Computed values

With DFT (PBEsol), we obtain for Ca4Ga3Si5 (Pmm2) an energy of formation of -0.47 eV per atom.

Calculations on CsHBr2 (C2/m) with DFT (r2SCAN) yield an energy of formation of -1.17 eV per atom.

With DFT (r2SCAN), we obtain for hexagonal HfNiGa (P-62m) an energy of formation of -0.67 eV per atom.

With r²SCAN+rVV10, we obtain for tetragonal KOsAs (P4/nmm) an energy of formation of -0.17 eV per atom.

With hybrid DFT (HSE06), we obtain for rhombohedral GaAlO3 (R3m) an energy of formation of -2.50 eV per atom.

Calculations on orthorhombic ScPd5H4 (Cmmm) with DFT (r2SCAN) yield an energy of formation of -0.39 eV per atom.

Calculations on trigonal NaCu2S2 (P-3m1) with r²SCAN+rVV10 yield an energy of formation of -0.65 eV per atom.

Calculations on tetragonal YNi2P2 (I4/mmm) with DFT (r2SCAN) yield an energy of formation of -1.09 eV per atom.

With DFT (r2SCAN), we obtain for tetragonal MgFe2P2 (I4/mmm) an energy of formation of -0.45 eV per atom.

With DFT (r2SCAN), we obtain for tetragonal SrBe2Ge2 (P4/nmm) an energy of formation of -0.28 eV per atom.

Calculations on cubic BaLa7Bi8 (Fm-3m) with r²SCAN+rVV10 yield an energy of formation of -1.24 eV per atom.

With DFT (r2SCAN), we obtain for trigonal rubidium scandium double tungstate (P-3m1) an energy of formation of -2.69 eV per atom.